DFT results

With PBE, we obtain for TiO2 [Fd-3m] (+2.4% biaxial strain in the (001) plane) (remark: doubtful) a reciprocal of the direction-averaged inverse hole effective mass of 1.298 m0. Measurements on unstrained TiO2 (anatase, I41/amd) find a hole mass of 0.8 m_e (298 K).

Calculations on Mg3FeSi2O8 [Pmc2_1] (under uniaxial strain of +1.5% in the [010] direction) with PBEsol yield a calculated band-gap energy of 0.22 eV.

Calculations on TaMoCN [Pmm2] with LDA (remark: doubtful: it includes the strain energy of another functional's geometry) yield an E_form of -0.79 eV/atom.

Calculations on Ti3Pt3GeSi2 [P-6] (+3.38% shear strain between [1-100] and [0001]) with PBE yield an energy relative to the unstrained structure of 5.031 meV/atom and a shearing stress (τ) of 3.107 GPa.

Calculations on MgFeO3 [R-3] (under uniaxial strain of +2% in the [0001] direction) with PBEsol yield a ⟨ε_⊥⟩ of -0.481 %.

With PW91, we obtain for an atomically thin sheet of HfMoTe4 (-0.8% equibiaxial in-plane strain) a work function Φ of 5.13 eV.

With PET-MAD-S 1.6 (machine-learned potential), we obtain for CdHgS2 [P3m1] a softest optical mode frequency at q = 0 (negative if unstable) of 29.48 cm⁻¹.

Calculations on niobium phosphide [P6_3/mmc] (wurtzite-type initial configuration) with LDA yield a DOS within ~0.2 eV of E_F of 0.498 states/eV per atom and a ΔE (vs. I41md phase) of 520.3 meV/atom.

Calculations on Na2YAuBr6 [Fm-3m] with PBE yield a D_calc of 3.821 g/cm³, an average distance from each atom to its closest neighbor of 3.020 Å, a unit cell dimension a of 11.21 Å and an average nearest-neighbor distance at the 2-coordinate Br site of 2.804 Å.

With r2SCAN, we obtain for InAlSb2 [P-4m2] (pressure: 2 GPa) a cell volume per atom of 31.0 Å^3/atom.

Calculations on CdHgO2 [P4/mmm] (-1.5% equibiaxial strain in (001)) with PET-OMat-S (machine-learned potential) yield an energy relative to the unstrained structure of 2.103 meV/atom and an average of the two in-plane principal stresses (tension taken as positive) of -1.653 GPa.

Calculations on Sc5BN6 [P3m1] with SevenNet-0 (machine-learned potential) yield a cell volume per atom of 13.4 Å^3/atom.

With PBE, we obtain for Mg4InNbO8 [I-4] (remark: doubtful) a reciprocal of the direction-averaged inverse hole effective mass of 3.735 m0.

Calculations on Li2InAlTe4 [I-4] with PBEsol yield a m_e* of 0.48 m0.

Calculations on Hf3Zr2O10 [I4/mmm] (+3% equibiaxial strain in (001)) with r2SCAN yield a unit cell dimension a of 3.683 Å, a lattice parameter c of 25.05 Å, a D_calc of 8.584 g/cm³, an average distance from each atom to its closest neighbor of 2.223 Å, a d_min(Hf–first shell) of 2.221 Å and a distance from Hf to its farthest first-shell neighbor of 2.223 Å.

Calculations on TaNb2CN2 [Imm2] (-1% equibiaxial strain in (010)) with PBE yield a cell volume per atom of 10.9 Å^3/atom.

Calculations on Ga4TeSe2S [R3m] (+2.4% equibiaxial strain in (0001)) with PBE+D3 (remark: doubtful: the gap is so narrow that the bands may be inverted) yield a reciprocal of the direction-averaged inverse hole effective mass of 0.184 m0.

With PET-MAD-S 1.6 (machine-learned potential), we obtain for Ga4PSb3 [Pmm2] an E_form of -0.27 eV/atom.

With rigid-ion Morse (force field), we obtain for MgZnGe2O6 [R3] a softest optical mode frequency at q = 0 (negative if unstable) of 168.9 cm⁻¹.

With MACE-MPA-0 (machine-learned potential), we obtain for TaNbC2 [R-3m] (+2.4% equibiaxial strain in (0001)) an energy relative to the unstrained structure of 23.32 meV/atom and an average of the two in-plane principal stresses (tension taken as positive) of 13.26 GPa.

Calculations on Ge7C [R3] with PBEsol yield a DOS within ~0.2 eV of E_F of 0.207 states/eV per atom.

With PET-OMat-S (machine-learned potential), we obtain for FeNi3Si8 [Cmmm] a softest optical mode frequency at q = 0 (negative if unstable) of 72.15 cm⁻¹.

Calculations on TaNb2N3 [P-6m2] with LAK yield a DOS within ~0.2 eV of E_F of 0.045 states/eV per atom.

Calculations on Ru3CoSi6 [P-4c2] with PBE yield an E_form of -0.48 eV/atom.

Calculations on beta-Si3N4 [P63/m] (started as P63/m) with vdW-DF-C09 yield a ΔE (vs. I-43d phase) of -53.65 meV/atom.

Calculations on CdAl [Fd-3m] with PET-MAD-S 1.6 (machine-learned potential) yield a cell volume per atom of 19.5 Å^3/atom.

With RPBE, we obtain for Ag3CdNiSe4 [P-43m] (spin-restricted) (remark: doubtful) a total energy minus that of the run with ferromagnetic starting moments of 79.87 meV per Ni atom.

With PBE, we obtain for Na2Pd3Ni3Ge4 [P6/mmm] (-0.5% uniaxial strain along [0001]) a calculated band-gap energy of 0.00 eV.

With AM05, we obtain for SiSn [I-4m2] a DOS within ~0.2 eV of E_F of 0.400 states/eV per atom and a mean Fermi velocity ⟨v_F⟩ of 12.65 10⁵ m/s.

With MACE-MPA-0 (machine-learned potential), we obtain for Hg2SbCl [R3m] a cell volume per atom of 35.6 Å^3/atom.

With r2SCAN, we obtain for ThFe2H2 [P6/mmm] a net spin moment of 0.89 μB/atom.

With PET-OMat-S (machine-learned potential), we obtain for HgZn3SeSTe2 [Cm] (remark: without LO-TO splitting) a highest optical phonon frequency at Γ of 251 cm⁻¹.